Computed values

According to PBE, a (111)-oriented Ag3V surface (Pm-3m, #221) (7.2 Å thick film) has a near-Fermi-level density of states (DOS, window half-width ≈ 0.2 eV) of 0.975 states/eV per atom, a spin polarization near the Fermi level of 73.36 % and a highest spin magnetic moment among all atomic sites of 2.821 μB.